Computed values

- Sc$_2$YO$_4$ (023) surface (Cmcm, No. 63): r2SCAN surface energy per unit area 1.26 J m⁻²
- GeSb$_4$Se$_4$ (P$\bar{3}$m1, No. 164): HSE06 net magnetic moment μ 0.00 μB/atom
- CsAu3Pb4 (Cmcm): r2SCAN G-modulus 8 GPa, tensile modulus 23 GPa
- Zn3Al2S6 (C2), temperature: 300: Boltzmann equation in r²SCAN directionally averaged lattice thermal conductivity κ$_L$ at 300 K from the r2SCAN phonon BTE 10.80 W/m-K, smallest principal value of the lattice thermal conductivity tensor at 300 K calculated with the r²SCAN functional 9.90 W/m-K, κ$_L$ anisotropy (max/min) at 300 K from the r²SCAN phonon BTE 1.21, ⟨Γ/ω⟩ (phonon BTE, r2SCAN, 300 K) 1.23 %, r2SCAN BTE coherent share of κ$_{lat}$ at 300 K 0.99 %
- InHfAg$_2$ (Fm$\bar{3}$m, No. 225): r2SCAN formation enthalpy -0.05 eV atom⁻¹
- NaYIrO4 (P21/c): r2SCAN G-modulus 47 GPa, tensile modulus 125 GPa
- V$_4$YGd$_3$O$_{16}$ (C222, No. 21): r²SCAN+U calculated density 5.17 g/cm3, ΔE vs. competing phases 1 meV atom⁻¹
- Ga$_2$GeTe (I$\bar{4}$2d, No. 122): HSE06+D3, of the electrons alone, at long wavelengths birefringence magnitude 0.022, index of refraction (n) 3.504
- wolframite-type manganese(II) molybdate: r²SCAN+U G-modulus 40 GPa, tensile modulus 109 GPa
- Pd$_2$YSi (Pnma, No. 62): r2SCAN highest Γ-point phonon frequency without LO–TO splitting 343 cm⁻¹, frequency of the lowest-lying optical mode 62 cm⁻¹, vibrational frequency of yttrium moving in phase with its own copies 144 cm⁻¹
- chalcopyrite copper aluminium ditelluride: an optimally tuned hybrid (PBE-based) SR exact-exchange weight from optimal tuning 25.8 %, position variance ⟨r²⟩ − ⟨r⟩² of the tuning Wannier function 5.64 Å²
- WMo (P4/nmm): r2SCAN resistivity ρ at 300 K 6.1 micro-ohm cm
- lead diformate (P2$_1$2$_1$2$_1$, No. 19): HSE06 calculated min. direct gap 5.23 eV, calculated band gap with SOC 4.71 eV
- dicobalt nitride (Pnnm, No. 58): r2SCAN formation enthalpy 0.19 eV atom⁻¹
- Sc$_2$SbTe (P6$_3$/mmc, No. 194): r2SCAN bulk modulus K 69 GPa
- La5Pt2O12 (C2/m), (001) surface: r2SCAN surface energy per unit area 0.98 J m⁻²